DFT results

When interstitial F at the coincidence interface of Si-terminated CoSi2(111) with two sheets of graphene (one solute per 1.10 nm² of interface, 3:7 surface-cell match, rotation angle 10.9°, graphene under 0.1% and 0.1% in-plane strain) is calculated with rev-vdW-DF2 (remark: not checked against measurements; an idealized interface, with no sites tried inside the graphene), the segregation energy of the most favorable segregation site, with respect to an interstitial site in bulk CoSi2 (negative for binding) is -3.49 eV. When interstitial N at the coincidence interface of Si-terminated CoSi2(111) with bcc Ta(110) (most stable interstitial site, one solute atom per 1.22 nm², matched at 5:8 surface cells, rotated by 24.7°, Ta strained by 0.5% and -1.5%) is calculated with DFT (r2SCAN) (remark: not checked against measurements; an idealized interface, with no sites tried inside the Ta), the ΔE_seg (bulk interstitial reference in CoSi2, negative = segregation favored) is -3.83 eV.